Calculated properties

Crystal	Space group	System	Functional	Remark	Result
initial complex formed between Mo(NH2)Cl4 and NH3 in the gas phase before protolytic cleavage to Mo(NH2)2Cl3 and HCl	-	doublet state	ωB97X-D3(BJ)	-	d(H–Cl) for the bond formed by the reaction 2.66 Å; bond order (Mayer) of the H–Cl bond formed on going from reactants to products 0.00
θ-Al2O3	#12	defect pair of a silicon substitutional on aluminum and a hafnium substitutional on aluminum, charge -1, spin 1/2, on the Al site with 4 O at a mean 1.77 Å and the Al site with 6 O at a mean 1.93 Å, about Cs symmetry, nucleus: Si with 4 O at 1.68 to 2.11 Å, part of the defect, 2.63 Å from the atom with the most spin	DFT-HSE06	the isotropic part lacks core polarization	isotropic hyperfine constant a(²⁹Si) -16.0 MHz; ²⁹Si dipolar hyperfine coupling T (A∥ = a_iso + 2T) -1.04 MHz
α-cristobalite SiO2(101) with 4.9 single silanols per nm²	-	band of the Si-O stretch of O bonded to Hf and Si (one mode per cell) at the reacting site after the step O-H* + Hf(MeCp)2Me(OMe) → O-Hf(MeCp)2Me* + MeOH, 1.6 nm² cell	rev-vdW-DF2	not checked against measurements; the product may have lower forms	IIR per cell (E ⊥ surface) 340 km/mol
m-HfO2	-	defect pair of a tantalum substitutional on hafnium and an indium substitutional on hafnium, charge +1, spin 1/2, about C1 symmetry, nucleus: Hf with 7 O at 2.04 to 2.23 Å, 2.23 Å from the atom with the most spin	r2SCAN on HSE06 geometries	the isotropic part lacks core polarization	Hf-177 isotropic HFCC -14.3 MHz; axial part (A∥ − A_iso)/2 of the ¹⁷⁷Hf hyperfine tensor -0.63 MHz
Ni at the Σ9 (114)[1-10] symmetric tilt grain boundary in fcc Cu	-	on Cu sites, solute coverage 3.69 atoms/nm²	LAK + Landauer transport	the same calculation in r2SCAN missed its lab check on pure metals' clean boundaries; a lower structure may exist; the solute hardly binds there; the solute's site lies off the boundary plane; may not be converged	solute-induced increase in specific grain boundary resistance 0.041 fΩ m²; RA 0.163 fΩ m²; mean electron reflection probability 15.5 %; Landauer conductance per unit area 0.9546 ×10¹⁵ S/m²
additional Cl atom adsorbed on the Si-terminated (10-12) surface of NbSi2 carrying 9.1 preadsorbed Cl per nm²	-	slab cell with a surface area of 1.53 nm²	optB88-vdW//rev-vdW-DF2	the same calculation in rev-vdW-DF2 missed its lab check on clean surfaces; the surface itself rearranges; the layer rearranges into a higher form than its reference, and a lower one may exist; the layer has a lower arrangement that the search missed; the search may have missed a lower arrangement of the layer; may include a further rebuilding of the surface	binding energy to the surface (negative if bound) -3.47 eV; ΔΔE_ads vs. clean surface (positive = weaker binding) 0.21 eV
amorphous InGaZnO4 cooled from the melt at 3 K/ps	-	O atom (bonded to 1 In, 1 Ga and 2 Zn; 2.79 Å from the defect) at an O vacancy holding one H (charge -1; as H on metal; the missing O was bonded to 2 Ga and 2 Zn; nearest metals Ga at 1.6 Å, Zn at 1.7 Å, Zn at 2.0 Å, Ga at 2.5 Å and Zn at 3.4 Å)	LAK on r2SCAN geometries	such values missed their lab check; a learned potential made the glass; it may ionize in a larger cell; metals trap two of the electrons, and in HSE06 such forms are almost never as stable as charge +1; the sign means little, as η is near 1	¹⁷O quadrupole coupling constant (C_Q) 2.32 MHz
O vacancy near the interface of Hf0.5Zr0.5O2/SiO2 on Si(001)	-	1.1 Å into the amorphous Hf0.5Zr0.5O2 from interface 2, the first interface of SiO2 with Hf0.5Zr0.5O2, at a site bonded to 1 Hf + 2 Zr	DFT-HSE06	one site in one model; a metastable level; not converged with the cell's size; a lower structure may be missing; this method missed its lab check	energy of the +2/+1 charge transition level above the valence-band maximum of silicon 0.94 eV; (+2/+1) charge transition level below the CBM of Si 0.18 eV; trap energy ET − EV for the +2/+1 transition, with respect to the a-SiO2 valence band 4.42 eV; trap depth below the conduction band of amorphous SiO2, +2/+1 transition 3.06 eV; trap energy ET − EV for the +2/+1 transition, with respect to the a-Hf0.5Zr0.5O2 valence band 4.06 eV; trap depth below the conduction band of amorphous Hf0.5Zr0.5O2, +2/+1 transition 1.25 eV
amorphous indium-gallium oxide (3:1 In:Ga)	-	O atom (bonded to 4 In at 2.14 to 2.25 Å), quenched sample no. 5, free of defects	DFT-r2SCAN	such values missed their lab check; a learned potential made the glass	¹⁷O quadrupole coupling constant (C_Q) -1.51 MHz; asymmetry parameter of the nuclear quadrupole interaction 0.22
β-Si3N4(0001) with 6.0 NH2 and 6.0 NH per nm²	-	reaction N-SiH2(NEt2)* + NH3 + NH3 → N-SiH2(NH2)* + HNEt2 + NH3 (co-reactant's ligand exchange; following N-H* + SiH2(NEt2)2 → N-SiH2(NEt2)* + HNEt2; the grafted Si is bonded to one NH of the surface), 1.50 nm² cell	HSE06-D3(BJ)//r2SCAN+rVV10 with a CCSD(T) cluster correction	r2SCAN+rVV10 missed its lab check on barriers	Ea (from the adsorbed state) 1.44 eV; E(TS) − E(separated reactants) 0.78 eV; reverse energy barrier from the product state before desorption 1.35 eV
amorphous In-Ga-Zn oxide (In:Ga:Zn = 2:1:3)	-	metal atom (of those within 4 Å) whose 1s level changes most at interstitial H (charge +1)	DFT-r2SCAN	such values missed their lab check; a learned potential made the glass; some sites include a lasting rearrangement of the glass	site-averaged magnitude of the ⁷¹Ga NMR quadrupolar coupling C_Q (4 such Ga sites) 24.9 MHz; lowest absolute value of e²qQ/h (C_Q) for ⁷¹Ga among 4 such sites occupied by gallium 20.2 MHz; absolute ⁷¹Ga C_Q (highest of 4 sites where that metal is Ga) 26.9 MHz; 1σ variability of the ⁷¹Ga QCC magnitude (C_Q) among 4 Ga sites 3.1 MHz
Ru	#225	shear plane (111), shear direction [11-2], isotropic tension held at 2 GPa, remaining stresses relaxed, with the hydrostatically expanded crystal as the stress and strain reference	DFT-r2SCAN	-	interatomic distance of the Ru-Ru neighbours stretched most by the load at 0% strain in shear 2.682 Å; interatomic distance of the Ru-Ru neighbours stretched most by the load at 1.4% strain in shear 2.698 Å; interatomic distance of the Ru-Ru neighbours stretched most by the load at 3.5% strain in shear 2.723 Å; interatomic distance of the Ru-Ru neighbours stretched most by the load at 7% strain in shear 2.768 Å
a single Mg adatom on Os(0001)	-	-	transition-state theory on PBEsol with r2SCAN+rVV10's prefactor	the same calculation in r2SCAN+rVV10 missed its lab check on barriers	adatom hop rate per path along the easy diffusion direction at 25 °C 7.2e+10 s⁻¹
amorphous Si28B24N54C8H10 cell representing SiBCN with 8 at.% H	-	reaction B-N + CH3OH → B-OCH3 + H-N of one molecule with one B-N bond, at a 1.51 Å bond chosen as representative, where the B under attack is bound to 2 N and 1 C and the departing N to 1 B and 2 Si, that N having back bonds at 124° and 140° to the bond	r2SCAN+rVV10	this method missed its lab check on reaction energies; the glass is a bond-switching model; this glass's gap and easiest reactions may be those of defects; the attacked bond doesn't fully break	reaction free energy (25 °C, 1 bar of each gas) 0.73 eV; reaction free energy (400 °C, 1 bar of each gas) 1.52 eV; reaction free energy (900 °C, 1 bar of each gas) 2.53 eV
GaN	P63mc	recoiling Ga atom, wurtzite structure, bonded to 4 N, 192-atom cell at 0 K, kicked along [0.91 -0.22 -0.69 -1], 48° from pointing at a bonded neighbour, on a line that passes 0.9 Å from the N atom 4.5 Å ahead, one trajectory after a recoil of 29.7 eV	HSE06 on r2SCAN geometries	not checked against measurements	maximum potential energy along the trajectory relative to the perfect crystal 23.36 eV
4H-SiC	-	lanthanum substitutional on carbon, 4H polytype, off-center La on the hexagonal C site, charge state +3, free-carrier scattering neglected, defect concentration 1×10²⁰ cm⁻³, directionally averaged	r2SCAN + T-matrix and Boltzmann transport	this method missed its lab check on dopants that give free carriers; the defect's scattering is probably a little low	lattice thermal conductivity κL at 300 K for a boundary mean free path of 20 nm 20.4 W m-1 K-1; lattice thermal conductivity κL at 300 K for a boundary mean free path of 100 nm 36.3 W m-1 K-1; lattice thermal conductivity κL at 300 K for a boundary mean free path of 1000 nm 50.9 W m-1 K-1
gaseous SiS	-	name: silicon monosulfide	binary-encounter-Bethe (BEB) theory on G0W0 levels//ωB97X-D3(BJ)	not checked against measurements	total electron-impact ionization cross section at 12 eV 0.704 Å²; total electron-impact ionization cross section at 15 eV 2.14 Å²; total electron-impact ionization cross section at 20 eV 4.19 Å²; total electron-impact ionization cross section at 30 eV 6.48 Å²; total electron-impact ionization cross section at 50 eV 7.67 Å²; total electron-impact ionization cross section at 70 eV 7.52 Å²
Ru substituting for Si at the coincidence interface of C54 TiSi2(001) with Ti-terminated TiN(111)	-	solute coverage of one atom per 1.38 nm², surface unit cells matched 7:19, relative rotation 4.2°, -3.1% and -3.6% strain on TiN, a < b < c setting	RPBE	the same calculation in r2SCAN missed its lab check; an idealized interface, with no sites tried inside the TiN; may depend strongly on the coverage; the host has moments that may be an artifact; the interface was relaxed in a higher electronic state; the conductor would break within itself first	ΔW_sep per solute atom (Rice-Wang), solute on the TiSi2 fracture surface, negative for embrittlement -0.01 eV
monoclinic Ga2O3	-	titanium substitutional on gallium, charge 0, spin 1/2, on the Ga site with 6 O at a mean 2.00 Å, about Cs symmetry, nucleus: O with 3 Ga at 1.86 to 2.05 Å and 1 Ti at 2.14 Å, 2.14 Å from the atom with the most spin, mean of 2 alike	r2SCAN on HSE06 geometries	in a test radical the isotropic part was over 25% off the all-electron value	¹⁷O Fermi contact term -3.00 MHz; axial component of the ¹⁷O hyperfine tensor, (A∥ − A_iso)/2 -0.99 MHz
β-phase Ga2O3(-201) with an amorphous Al2O3 overlayer	-	Ga atom (bonded to 1 H at 1.75 Å and 3 O at 1.79 to 1.83 Å; bonded to the added H; 0.5 Å into the β-Ga2O3 from the interface) at an O vacancy with added 2 H (charge +2; 2.4 Å into the β-Ga2O3 from the interface) in a stack	PBEsol ΔSCF on HSE06 geometries	atoms' shifts narrowly missed their lab check; one small model of the interface; the glass has partly ordered	ΔEB(Ga 2p) relative to the same atom in the defect-free system 0.86 eV; Ga 2p chemical shift due to initial-state effects, relative to the same atom in the defect-free system 1.18 eV; core-hole screening contribution to the Ga 2p shift with respect to the same atom in the absence of the defect -0.32 eV
zinc-blende GaAs	-	platinum substitutional on gallium, charge +1, spin 1, about Cs symmetry, nucleus: Pt with 4 As at 2.42 to 2.44 Å, part of the defect and with the most spin	PBEsol on HSE06 geometries	the ground state is unsure; sensitive to the k-mesh	spin-up minus spin-down electron count in the atom's Voronoi cell 0.501 electrons
an O vacancy with added 2 H near the interface of amorphous SiO2 on amorphous InGaZnO4	-	5.6 Å into the amorphous SiO2 from interface 2	HISS	one site in one model; one charge is only metastable; the passivant doesn't stay bonded at the defect; includes a wider rearrangement of the stack; an unsure charge correction; its depth differs with its charge; the same calculation in HSE06 missed its lab check	trap energy ET − EV for the +4/+2 transition, with respect to the a-InGaZnO4 valence band 4.25 eV
TiO2:Ga,Mo (rutile, 2 Ga_Ti + 1 Mo_Ti in 16 f.u.)	-	lowest-energy arrangement identified, zero stress, space group Cm (No. 8)	r2SCAN+rVV10	not checked against measurements	greatest distance of any O atom from its ideal site 0.07 Å